When the (10-10) surface of Pt2PdSn6 in P-3m1 (7.9 Å film) is calculated with DFT-r2SCAN (remark: doubtful: it includes the strain energy of another functional's geometry), the surface energy σ is 0.77 J/m2.